Simulation summary

formula	symmetry	case	method	remark	result
SrPb2O3	Pnma	-	DFT-r2SCAN	-	clamped-ion permittivity ε∞ computed with the r2SCAN functional 4.94
BaAg2GeTe4	I222	-	DFT-HSE06	-	calculated bandgap energy 0.1 eV
CdSb2O6	P-31m	(0001) surface plane	r2SCAN+rVV10	may be polar	surface formation energy 1.9 J/m2
Tm4N3S	R-3m	-	HSE06 (on a learned potential's structures, which DFT didn't relax again where its forces were small, with any size correction from that potential's own relaxations, and in HSE06's lattice)	-	copper interstitial migration energy along the most favorable pathway (HSE06) 1.106 eV